First-principles data

InSn (P63/mmc), +0.5% biaxial strain in the (11-20) plane
functional: MACE-MPA-0 (machine-learned potential)
lowest optical phonon at the zone centre (negative if imaginary): 61.46 cm⁻¹

CdO2Sn (P4mm)
functional: rev-vdW-DF2
lowest optical phonon at the zone centre (negative if imaginary): 111.6 cm⁻¹

NiSe (P4_2/mmc), +3% uniaxial deformation along [001], cell otherwise fixed
functional: PET-OMat-S (machine-learned potential)
energy relative to the unstrained cell: 9.419 meV/atom
uniaxial stress, positive in tension: 5.086 GPa

CCo3 (Pnma), -1.2% axial strain in the [100] direction
functional: LDA
magnetic moment: 0.76 μB/atom